HSE06 + spin-orbit coupling gives hole carriers in tetragonal double perovskite barium yttrium tantalate a Seebeck coefficient at 600 K (doping 1e+18 per cm³) of 829 μV/K, a Seebeck coefficient at 600 K (doping 1e+19 per cm³) of 631 μV/K, a Seebeck coefficient at 600 K (doping 1e+20 per cm³) of 433 μV/K and a Seebeck coefficient at 600 K (doping 1e+21 per cm³) of 235 μV/K. r2SCAN + spin-orbit coupling gives holes in CaPdP2O7 (Imma) (remark: The undoped crystal's own electrons and holes change the coefficient by 10 μV/K or more up to 10¹⁸ per cm³ at 600 K and up to 10¹⁹ at 900 K, and the second set's often at heavier doping and lower temperature too. Those values hang on the gap, and on giving electrons and holes the same relaxation time. r2SCAN usually makes a gap too narrow. HSE06 gives these bands a gap of 2.38 eV) a highest power factor over relaxation time (300 K) of 26 ×10¹⁰ W/(m K² s), a highest power factor over relaxation time (600 K) of 36 ×10¹⁰ W/(m K² s) and a highest power factor over relaxation time (900 K) of 43 ×10¹⁰ W/(m K² s). r2SCAN + spin-orbit coupling predicts that hole carriers in AgInS₂O₈ (C2/m, monoclinic) (remark: The holes are so heavy that they may hop rather than move in bands, which the calculation assumes) has a Seebeck coefficient at 900 K (doping 1e+18 per cm³) of 824 μV/K, a Seebeck coefficient at 900 K (doping 1e+19 per cm³) of 625 μV/K, a Seebeck coefficient at 900 K (doping 1e+20 per cm³) of 426 μV/K and a Seebeck coefficient at 900 K (doping 1e+21 per cm³) of 224 μV/K. r2SCAN + spin-orbit coupling predicts that n-type carriers in Pd₃NiZrHf₂As₄ (Pm, monoclinic) (remark: The undoped crystal's own electrons and holes change the coefficient by 10 μV/K or more up to 10²⁰ per cm³ at 300 K, up to 10²¹ at 600 K and up to 10²¹ at 900 K, and the second set's often at heavier doping and lower temperature too. Those values, of which some even have their sign reversed, hang on the overlap, and on giving electrons and holes the same relaxation time. r2SCAN can close a real gap. HSE06 gives these bands no gap) has a Seebeck coefficient at 300 K (doping 1e+18 per cm³) of -5 μV/K, a Seebeck coefficient at 300 K (doping 1e+19 per cm³) of -5 μV/K, a Seebeck coefficient at 300 K (doping 1e+20 per cm³) of -10 μV/K and a Seebeck coefficient at 300 K (doping 1e+21 per cm³) of -25 μV/K.